Computed values

Crystal	Space group	Theory	Result
TiCuLa₂S₅	Cmc2₁	r2SCAN meta-GGA	average spin moment per Ti atom including induced moments 0.80 μ_B
Pb4LaSb3O13	R3m	r2SCAN meta-GGA	La-site Vzz 15.5 ×10²¹ V/m²; electric field gradient asymmetry η at the lanthanum nucleus 0.00; absolute value of the nuclear quadrupole coupling constant of lanthanum 77.1 MHz; max. NQR freq. (La) 16.5 MHz; Sb-site Vzz -11.6 ×10²¹ V/m²; electric field gradient asymmetry η at the antimony nucleus 0.14
Ho(TeO3)Cl	Pnma	r2SCAN meta-GGA	holmium 5d occupation number per atom 1.2; DOS-weighted average of E − E_VBM over occupied Ho 5d states -2.51 eV; tellurium 5s occupation number per atom 1.3; DOS-weighted average of E − E_VBM over occupied Te 5s states -7.52 eV; tellurium 5p occupation number per atom 1.9; DOS-weighted average of E − E_VBM over occupied Te 5p states -3.68 eV
Au₄Sr	I4/mmm	r2SCAN meta-GGA	shortest Au–Au bond length 2.64 Å; nearest-neighbour bond length d(Sr–Au) 3.21 Å